First-principles data

r²SCAN gives Cu2O5W (space group P-1, No. 2) a largest atomic moment of 0.67 μB, a magnetisation of 0.00 T and a lead of parallel spins over the best other order of -31 meV per magnetic atom.
PBE gives B2FeO6Zr (space group R-3, No. 148) a formation energy of -2.36 eV/atom.
r²SCAN+U gives Cr4Ge2O9 (space group C2/m, No. 12) a largest atomic moment of 2.38 μB, a magnetisation of 0.00 T and a lead of parallel spins over the best other order of -54 meV per magnetic atom.
r²SCAN+rVV10 predicts that scheelite-type AgIO4 has a computed band gap of 0.29 eV. Measurements on it find an optical gap of 1.69 eV (powder, direct, UV-vis diffuse reflectance).
PBEsol predicts that K3Sc3Zr2O10 (space group Cmcm) (compare: mixture) has a volume in PBEsol of 15.31 Å³ per atom and a formation energy in PBEsol of -3.087 eV per atom.
r²SCAN+U gives CrF6Mn2 (space group C2/m, No. 12) a largest atomic moment of 4.22 μB, a magnetisation of 0.61 T and a lead of parallel spins over the best other order of -7.6 meV per magnetic atom.
r²SCAN predicts that H8Ir3 (space group Pm-3m, No. 221) has a volume of 7.0 Å³/atom.
r²SCAN gives CaMnP2 (space group Amm2, No. 38) a net magnetic moment of 0.00 μB/atom.
r²SCAN predicts that AlFe2Sc4Si3 (space group Cm, No. 8) has a density of 3.94 g/cm³, an energy above competing phases of 48 meV/atom, a cohesive energy of 4.91 eV/atom and a states at Fermi level of 0.44 per eV per atom.
r²SCAN gives Zr4N5 (space group I4/m) a bulk modulus of 210 GPa.
r²SCAN predicts that LaFe3N4 (space group I-42m) has a volume of 12.4 Å³/atom.
r²SCAN predicts that CaTa2O6 (space group Pmmn) has a formation energy of -3.18 eV/atom.